DFT results

1. m-hafnia, Cuᵢ–Al_Hf pair, charge +2, atom: Al with 6 O at 1.84 to 2.19 Å and 1 Cu at 2.52 Å, part of the defect: r2SCAN ΔSCF (remark: such values missed their lab check, which had only other elements) Al 2p core-level shift with respect to Al_Hf in the -1 charge state 0.62 eV, Al 2p BE shift due to initial-state effects, relative to the Al-on-Hf defect at q = -1 0.65 eV, Al 2p XPS shift due to final-state effects (referenced to aluminum substituting for hafnium in the -1 charge state) -0.03 eV